Simulation summary

Compound, System, Method, Remark, Result
amorphous gallium-zinc oxide (1:2 Ga:Zn), "Zn atom (bonded to 4 O; to 5 O without the defect; 3.68 Å from the defect) at interstitial H (charge +1; as a hydroxyl; nearest metals Zn at 2.3 Å, Zn at 2.5 Å, Ga at 2.6 Å, Zn at 2.8 Å and Zn at 2.9 Å)", HSE06 on r2SCAN geometries, such values missed their lab check; a learned potential made the glass, ⁶⁷Zn NMR quadrupolar coupling parameter C_Q 15.7 MHz
gaseous RuH(CH2CHCHCH2)Br(CO)2, -, ωB97X-D3(BJ), "a species has a lower, rearranged form", μ_tot 5.36 D